DFT results

Compound & System & Method & Result \\
\hline
an isolated pair of neutral C and Bi atoms & lowest electronic state found, spin-unrestricted & scalar-relativistic r²SCAN & ⟨S^2⟩ at 0.2 Å separation 0.76; ⟨S^2⟩ at 0.25 Å separation 0.76; ⟨S^2⟩ at 0.3 Å separation 0.75; ⟨S^2⟩ at 0.35 Å separation 0.75; ⟨S^2⟩ at 0.4 Å separation 0.75; ⟨S^2⟩ at 0.45 Å separation 0.75 \\
isolated neutral Na–I diatomic system & lowest electronic state found, spin-unrestricted & scalar-relativistic r²SCAN & ⟨S^2⟩ at 1.1 Å separation 0.00; ⟨S^2⟩ at 1.2 Å separation 0.00; ⟨S^2⟩ at 1.3 Å separation 0.00; ⟨S^2⟩ at 1.4 Å separation 0.00; ⟨S^2⟩ at 1.5 Å separation 0.00; ⟨S^2⟩ at 1.6 Å separation 0.00 \\